DFT results

cubic CuBC₄N₄ (space group P4̄3m), -2.4% equibiaxial strain in (001), other strain components zero | r²SCAN | lowest zone-centre optic mode frequency (negative when imaginary) 30.22 1/cm | mean clamped-ion dielectric constant 3.235 | long-wavelength index of refraction (isotropic average) 1.798 | ne − no 0.019